bare Cu(111), inhibitor layer of pyrrole (bound by pyrrole → C4H4N* + ½ H2), 1.48 nm² cell by RPBE//r2SCAN+rVV10 (remark: r2SCAN+rVV10 missed its lab check on layers' densities and losses) -> reaction energy per added molecule (from 0 to 0.7 per nm²) 1.03 eV, reaction energy per added molecule (from 0.7 to 1.3 per nm²) 1.10 eV, reaction energy per added molecule (from 1.3 to 2 per nm²) 1.19 eV, reaction energy per added molecule (from 2 to 2.7 per nm²) 1.16 eV, reaction energy per added molecule (from 2.7 to 3.4 per nm²) 0.89 eV